hafnium zirconium niobium sulfide (Hf2Zr2NbS10) in P3m1, trigonal, pressure: 0.5 GPa; OFR2; density of electronic states g(E) within roughly 0.4 eV on either side of the Fermi level 0.207 states/eV per atom
C12H28NiP2Se4 in P21/c, monoclinic, pressure: 4.5 GPa; DD-RSH-CAM; calculated VBM–CBM gap 5.23 eV
strontium bismuth oxide (SrBi2O4) in C2/m, monoclinic; r2SCAN+rVV10; calculated smallest valence-to-conduction band gap at the same k-point 3.091 eV
SrMg2P2O8 in P-3; MACE-MPA-0 (machine-learned potential); V/N 14.8 Å³/atom
SnGeC4 in P-3m1, trigonal; MS1; V/N 10.6 Å³/atom
rubidium iodide (RbI) in R3m, rhombohedral; HISS; CBM effective mass 0.35 m₀; vs experiment: RbI (phase not stated): electron mass 0.72 m_e (polaron mass, at 5 K or lower, cyclotron resonance)
francium potassium niobium oxide (FrK2NbO4) in I-42m, tetragonal, +3% [110]/[001] shear strain; r²SCAN; harmonic mean of the directional hole effective masses 2.917 m₀; strain energy per atom 0.663 meV atom⁻¹; stress in shear 0.338 GPa
HgMg3STe3 in R3m; PBEsol; CBM effective mass 0.08 m₀
C4H4I2HgN2 in C2/c, monoclinic; rVV10; CBM effective mass 0.50 m₀
Zr2CuAl in P4/mmm; SOGGA; Debye characteristic temperature from elastic data 373.8 K
Hf4AlC2As in P-6m2, hexagonal, in the Hf4SnC2As lattice; PBEsol; 589 nm reflectivity 44.98 %; index of refraction n for 589 nm light 2.970; extinction coefficient at 589 nm 2.414; index of refraction n for 193 nm light 2.000; extinction coefficient at 193 nm 2.124
copper manganese hafnium sulfide (Cu2MnHfS4) in I-42m, tetragonal, biaxial ε_∥ = +1%, (010) plane; HSE06; calculated VBM–CBM gap 2.68 eV
Ti3Ru2Al in P4/mmm, on the lattice of Ti3Cu2Al; r²SCAN; mean NN distance 2.648 Å; avg. NN distance at the Ru site (12 neighbors) 2.684 Å
aluminum molybdenum oxide (Al6MoO12) in R-3, rhombohedral; PBEsol0; V/N 8.8 Å³/atom
barium titanium selenide (BaTiSe3) in Pm-3m, cubic; MACE-MPA-0 (machine-learned potential); formation enthalpy -1.42 eV/atom
La2Cr2C3 in C2/m; RPA@r2SCAN; formation enthalpy -0.19 eV/atom
zirconium platinum oxide (ZrPtO4) in I41md, tetragonal; PBEsol; formation enthalpy -1.99 eV/atom
Cd2Hg2Te3S in P1, triclinic; PET-OMAD-S (machine-learned potential) (remark: without LO-TO splitting); highest phonon wavenumber at q = 0 (without LO–TO splitting) 252 cm⁻¹
BaPdO3 in P63/mmc; TPSS; calculated smallest valence-to-conduction band gap at the same k-point 1.776 eV
BaPdF5 in Immm, +1% biaxial strain in the (001) plane, other dimensions held; MACE-MPA-0 (machine-learned potential); strain energy per atom 1.618 meV atom⁻¹; mean in-plane normal stress in the tension-positive convention 1.270 GPa
Ga4NAs2P in R3m, rhombohedral, pressure: 5 GPa; GFN1-xTB (tight binding); V/N 19.5 Å³/atom
La2MoO6 in I-42m; HSE06 (remark: doubtful: it includes the strain energy of another functional's geometry); formation enthalpy -2.99 eV/atom
cobalt iridium silicide (CoIrSi) in P63/mmc, hexagonal; revTPSS (remark: doubtful: it includes the strain energy of another functional's geometry); formation enthalpy -0.46 eV/atom
Zn2HgSe3 in P1; EV93; CBM effective mass 0.15 m₀
Na2BeGeSb2 in P3m1, trigonal; AK13; mean high-frequency relative permittivity 8.345; energy at which optical absorption first reaches 10 per micrometre 2.192 eV; 589 nm reflectivity 33.19 %; index of refraction n for 589 nm light 3.684; extinction coefficient at 589 nm 0.343; index of refraction n for 193 nm light 1.408
niobium manganese telluride (NbMn3Te4) in P-43m, cubic; PET-OMat-S (machine-learned potential); bulk modulus 23 GPa
Heusler VFe2Al, biaxial ε_∥ = -0.5%, (001) plane; LDA (remark: without LO-TO splitting); highest phonon wavenumber at q = 0 (without LO–TO splitting) 401 cm⁻¹
Hf4SnS4Se6 in P3m1; LDA; calculated VBM–CBM gap 0.21 eV
Ta5Al3 intermetallic in I4/mcm, tetragonal; PET-MAD-S 1.6 (machine-learned potential); G_Hill 82.57 GPa; Hill-averaged Young's modulus 213.1 GPa; elastic stiffness coefficient c11 327.8 GPa; elastic stiffness coefficient c12 95.47 GPa; elastic stiffness coefficient c13 94.13 GPa; elastic stiffness coefficient c33 303.6 GPa
CuPdSn6 intermetallic in R-3, rhombohedral, in the CuAuSn6 lattice; SevenNet-l3i5 (machine-learned potential); bulk modulus 46 GPa
YSc3Pd8Cu4 intermetallic in Immm, orthorhombic; vdW-DF3-opt2; calculated VBM–CBM gap 0.00 eV
Ba2Mg4GaSn3 intermetallic in P-4m2, tetragonal, under uniaxial strain of +1.5% in the [001] direction, other dimensions fixed; v2-sregTM; calculated VBM–CBM gap 0.00 eV